DFT results

The (10-14) face of AlNaS<sub>2</sub> (R-3m, #166) was studied in r2SCAN meta-GGA, where its ionization potential equals 5.57 eV.
Within r2SCAN meta-GGA, the (121) face of SnGe<sub>4</sub>Si<sub>5</sub> (I-4, #82) (remark: may be polar) is found to have a surface energy σ of 1.30 J m-2.
AlCu<sub>6</sub>GdSb<sub>6</sub>F<sub>42</sub> (P-1, #2) was studied in r2SCAN meta-GGA, where its bulk modulus equals 18 GPa.
Within r2SCAN meta-GGA, the (001) face of VHgAgO<sub>4</sub> (Fdd2, #43) (remark: may be polar) is found to have a surface energy σ of 0.34 J m-2.
Within r2SCAN+rVV10, TiZrMg<sub>2</sub>N<sub>4</sub> (P2/m, #10) is found to have an elastic shear modulus of 153 GPa and a Young's modulus of 368 GPa.
Within r2SCAN+rVV10, Cs7SiAs7S15 (P1) is found to have a volume of 31.0 A^3/atom.
Within G0W0 from r2SCAN (with r2SCAN's spin-orbit coupling added), MgAg<sub>2</sub>SiTe<sub>4</sub> (I-42m, #121) is found to have a computed spin-orbit-corrected G0W0 minimum direct gap of 1.45 eV and a computed G0W0+SOC direct–fundamental gap difference of 0.00 eV.
V<sub>4</sub>SnO<sub>12</sub> (C2, #5) was studied in r2SCAN meta-GGA, where its ΔH<sub>f</sub> equals -2.34 eV/atom.
Within HSE06 without spin-orbit coupling, at 300 K, InCd<sub>7</sub>P<sub>16</sub> (P1, #1) (carriers: holes) is found to have a hole density-of-states effective mass (HSE06, no SOC) of 1.06 m₀.
Within r2SCAN+rVV10, without spin-orbit coupling, averaged at 300 K, over all directions, K<sub>4</sub>Bi<sub>2</sub>Si<sub>2</sub>O<sub>13</sub>C<sub>2</sub> (R-3m, #166) is found to have an average effective mass of holes of 3.15 m₀.
Bi<sub>4</sub>HfBa<sub>4</sub> (P-43n, #218) was studied in r2SCAN+rVV10, where its total magnetic moment per atom equals 0.00 Bohr magnetons per atom.
Within r2SCAN meta-GGA, AlZr2Ti2TaN6 (C2/m) is found to have a bulk modulus of 280 GPa.